Crystal	Case	Functional	Remark	log10 k for the surface reaction of the adsorbed reactant (k in s⁻¹, 100 °C)	log10 k for the surface reaction of the adsorbed reactant (k in s⁻¹, 200 °C)	log10 k for the surface reaction of the adsorbed reactant (k in s⁻¹, 300 °C)	log10 k for the surface reaction of the adsorbed reactant (k in s⁻¹, 400 °C)
hydroxylated α-cristobalite SiO2(101) (single silanols, 4.9 OH/nm²)	reaction O-AlMe2* + MeNH2 → O-AlMe(NHMe)* + CH4 (co-reactant's ligand exchange; following O-H* + AlMe3 → O-AlMe2* + CH4; the grafted Al is bonded to one O and one OH of the surface), 1.63 nm² supercell	transition-state theory on RPBE//r²SCAN+rVV10	r2SCAN+rVV10 missed its lab check on barriers	-1.2	1.6	3.4	4.6